Simulation summary

| Compound | System | Method | Remark | Lower limit of log10 of the uptake-rate selectivity for Cl-terminated SiGe over SiO2 at 400 °C | Lower limit of log10 of the uptake-rate selectivity for Cl-terminated SiGe over SiO2 at 500 °C | Lower limit of log10 of the uptake-rate selectivity for Cl-terminated SiGe over SiO2 at 600 °C | Upper bound on the base-10 logarithm of the ratio of the uptake rate on chlorine-passivated SiGe to that on SiO2 at 400 °C | Upper bound on the base-10 logarithm of the ratio of the uptake rate on chlorine-passivated SiGe to that on SiO2 at 500 °C | Upper bound on the base-10 logarithm of the ratio of the uptake rate on chlorine-passivated SiGe to that on SiO2 at 600 °C |
|---|---|---|---|---|---|---|---|---|---|
| Si0.5Ge0.5(100)-(2×1), with one Cl on each dimer atom versus amorphous SiO2 with 4.1 OH per nm² | initial uptake of B2H6 with no inhibitor, P_prec = 10 Pa | transition-state theory on optB88-vdW//r2SCAN+rVV10 (no better than guessing on published processes) | r2SCAN+rVV10 missed its lab check on sticking probabilities; first steps on ideal surfaces, not a film's selectivity; one patch of a glass that a learned potential made; the limits are for a further step that takes 1 s or no time; the slab has a lower form; this approach missed its lab check on selectivity; uptake on Cl-terminated SiGe may be too low | -13.4 | -13.4 | -13.4 | -6.7 | -5.8 | -5.1 |